DFT results

Crystal, Case, Functional, Remark, Defect level (-1/-2) above EV of a-In3GaZn2O8 [eV]
Zn replacing Hf near the interface of an amorphous HfO2 layer on amorphous In3GaZn2O8, "1.7 Å from interface 2 in a-HfO2, coordinated by 6 O", r²SCAN, one site in one model; a metastable level in HSE06; not converged with the cell's size; the same calculation in HSE06 missed its lab check, 0.55